Simulation summary

At the PBEsol+DMFT level, a neutral Zn vacancy in WRu2Zn (space group Fm-3m) (32-atom cell) shows a maximum long-time d-shell magnetic moment in the paramagnetic phase of 0.070 μB and a maximum short-time (τ = 0) d-shell moment of 1.487 μB.
At the PBEsol+DMFT level, Au on the Cu site (Au_Cu) in T′-phase La2CuO4 (1 out of 5) shows a maximum long-time d-shell magnetic moment in the paramagnetic phase of 0.068 μB and a maximum short-time (τ = 0) d-shell moment of 0.598 μB.
At the PBEsol+DMFT level, the FePt2Au(11-20) surface (space group #166) (d_slab = 4.1 Å) shows a maximum long-time d-shell magnetic moment in the paramagnetic phase of 2.946 μB and a maximum short-time (τ = 0) d-shell moment of 3.058 μB.
At the PBEsol+DMFT level, Mg on the Cr site (Mg_Cr) in NiCr2Te4 (space group #141) (1 out of 8) shows a maximum long-time d-shell magnetic moment in the paramagnetic phase of 3.202 μB and a maximum short-time (τ = 0) d-shell moment of 3.449 μB.
At the PBEsol+DMFT level, CrMnCoSi (space group #216) shows a maximum long-time d-shell magnetic moment in the paramagnetic phase of 2.576 μB and a maximum short-time (τ = 0) d-shell moment of 2.969 μB.
According to PBEsol+DMFT, Fe23RuSi4 (space group #160) has a maximum long-time d-shell magnetic moment in the paramagnetic phase of 2.313 μB and a maximum short-time (τ = 0) d-shell moment of 2.605 μB.
According to PBEsol+DMFT, a neutral Ga-on-Ti antisite in TiFe2Ga (space group Fm-3m) (32-atom cell) has a maximum long-time d-shell magnetic moment in the paramagnetic phase of 0.594 μB and a maximum short-time (τ = 0) d-shell moment of 1.812 μB.
At the PBEsol+DMFT level, B2 TaRu (space group #221) shows a maximum long-time d-shell magnetic moment in the paramagnetic phase of 0.243 μB, a maximum short-time (τ = 0) d-shell moment of 1.516 μB and a mass enhancement m*/m of 1.170.
At the PBEsol+DMFT level, a sheet of NiSe (space group #166) (N = 2 layers) shows a maximum long-time d-shell magnetic moment in the paramagnetic phase of 0.111 μB, a maximum short-time (τ = 0) d-shell moment of 1.074 μB and a mass enhancement m*/m of 1.334.
According to PBEsol+DMFT, the (100) surface of Mn2PAs (space group Pmn21) (9.7 Å film) has a maximum long-time d-shell magnetic moment in the paramagnetic phase of 2.925 μB and a maximum short-time (τ = 0) d-shell moment of 3.217 μB.
According to PBEsol+DMFT, B20 NiSi (space group #198) has a maximum long-time d-shell magnetic moment in the paramagnetic phase of 0.000 μB and a maximum short-time (τ = 0) d-shell moment of 0.963 μB.
According to PBEsol+DMFT, ZrMnGa5 (space group #123) has a maximum long-time d-shell magnetic moment in the paramagnetic phase of 1.045 μB and a maximum short-time (τ = 0) d-shell moment of 2.152 μB.